{"formula": "a-ZnO–Ga2O3–SnO2–In2O3 (69 mol% ZnO, 8.6 mol% Ga2O3, 16.1 mol% SnO2, 6.3 mol% In2O3)", "xc": "r2SCAN+rVV10", "remark": "a learned potential made the glass; this method failed its lab check; its conductivities tend to be low", "κ_AF(100 K) [W/m·K]": 0.471, "κ_AF(150 K) [W/m·K]": 0.615, "κ_AF(200 K) [W/m·K]": 0.711, "κ_AF(250 K) [W/m·K]": 0.777, "κ_AF(400 K) [W/m·K]": 0.875, "κ_AF(500 K) [W/m·K]": 0.904}
{"formula": "a-HfO2–Al2O3–Sc2O3 (54 mol% HfO2, 24.1 mol% Al2O3, 21.9 mol% Sc2O3)", "xc": "r2SCAN+rVV10", "remark": "a learned potential made the glass; this method failed its lab check; its conductivities tend to be low", "κ_AF(600 K) [W/m·K]": 1.14}
{"formula": "a-In2O3-Ga2O3-ZnO (molar ratio 40.5:31.9:27.6)", "xc": "r2SCAN+rVV10", "remark": "a learned potential made the glass; this method failed its lab check; its conductivities tend to be low", "κ_AF(600 K) [W/m·K]": 0.873}
{"formula": "a-SnO2-In2O3-Ga2O3 (molar ratio 78.8:17:4.2)", "xc": "r2SCAN+rVV10", "remark": "a learned potential made the glass; this method failed its lab check; its conductivities tend to be low", "κ_AF(600 K) [W/m·K]": 0.932}